DFT results

Within DFT (LDA), Al4 N1 P1 Sb2 (P-4m2) is found to have a density of states within about 0.2 eV of the Fermi level of 0.103 states/eV per atom, a shear modulus (Hill average) of 35.19 GPa, a Young's modulus (Hill average) of 91.74 GPa, an elastic constant C11 of 127.0 GPa, an elastic constant C12 of 57.10 GPa and an elastic constant C13 of 59.38 GPa.
Au1 Ni1 Pb2 (P-3m1) was studied in DFT-r2SCAN, where its density of states within about 0.2 eV of the Fermi level equals 0.556 states/eV per atom and its mean Fermi velocity equals 6.978 10⁵ m/s.
Cu3 Li5 (P4/mmm) (keeping the Au5Cu3 lattice) was studied in DFT-PBEsol, where its density of states within about 0.2 eV of the Fermi level equals 0.339 states/eV per atom.
Within LAK, TiRuAuSn (I-4m2) is found to have a density of states within about 0.2 eV of the Fermi level of 0.919 states/eV per atom and a mean Fermi velocity of 2.213 10⁵ m/s.
Within DFT-PBEsol, In1 Pd1 Pt1 (C2/m) is found to have a density of states within about 0.2 eV of the Fermi level of 0.332 states/eV per atom, a shear modulus (Hill average) of 56.68 GPa, a Young's modulus (Hill average) of 153.8 GPa, a Drude plasma energy (mean over directions) of 5.344 eV, a resistivity times mean free path, ρλ (mean over directions) of 13.41 10⁻¹⁶ Ω m² and a Poisson's ratio (Hill average) of 0.357.
Within DFT-HSE06, Au1 Cu1 Si2 Sr1 (I-4m2) (-0.8% uniaxial strain parallel to [001]) is found to have a density of states within about 0.2 eV of the Fermi level of 0.266 states/eV per atom, an energy relative to the unstrained cell of 0.377 meV/atom and a uniaxial stress, positive in tension of -0.972 GPa.
Ag1 Au5 (P4/mmm) (keeping the Au5Cu lattice) was studied in r²SCAN+rVV10, where its density of states within about 0.2 eV of the Fermi level equals 0.254 states/eV per atom.
LaCu4Zn2 (I4/mmm) was studied in AM05, where its density of states within about 0.2 eV of the Fermi level equals 0.425 states/eV per atom.
Within HSEsol, Si1 Ti1 V1 (P4/nmm) (+1% uniaxial strain parallel to [100]) is found to have a density of states within about 0.2 eV of the Fermi level of 0.400 states/eV per atom, an energy relative to the unstrained cell of -0.616 meV/atom and a uniaxial stress, positive in tension of -1.272 GPa.
Within DFT-HSE06, NbVB8 (C2/m) is found to have a density of states within about 0.2 eV of the Fermi level of 0.255 states/eV per atom.
TaNi2Al (Fm-3m) (on the lattice of HfNi2Al) was studied in DFT-HSE06, where its density of states within about 0.2 eV of the Fermi level equals 0.377 states/eV per atom, its spin polarisation near the Fermi level equals -10.46 % and its largest spin moment on one atom equals 0.039 μB.
LaZnSi3 (I-4m2) was studied in DFT (LDA), where its density of states within about 0.2 eV of the Fermi level equals 0.466 states/eV per atom.
Sr2NbO4 (I4/mmm) (at 10 GPa) was studied in DFT-HSE06, where its density of states within about 0.2 eV of the Fermi level equals 0.266 states/eV per atom.
Within DFT-HSE06, Mo5 Sc1 (C2/m) ((001)-plane biaxial strain: -1.5%) is found to have a density of states within about 0.2 eV of the Fermi level of 0.543 states/eV per atom, an energy relative to the unstrained cell of 9.647 meV/atom and a mean in-plane stress, positive in tension of -6.640 GPa.
Au2 Nb5 Ta3 (Amm2) (at a pressure of 8 GPa) was studied in optB86b-vdW, where its density of states within about 0.2 eV of the Fermi level equals 0.882 states/eV per atom.
Within DFT (LDA), ZrNbAlC (P63mc) is found to have a density of states within about 0.2 eV of the Fermi level of 0.321 states/eV per atom.